Calculated properties

formula; symmetry; theory; formation enthalpy [eV/atom]
PbAlIO6; P312; r²SCAN; -1.42